DFT results

Crystal	System	Theory	Remark	Magnetic moment of the Ru solute [μB]
ruthenium-containing Σ = 7 (321)[-111] symmetrical tilt boundary in face-centred cubic Cu	dopant on Cu site, 1.05 dopant atoms/nm²	r2SCAN meta-GGA	the functionals differ on the solute's moment	0.67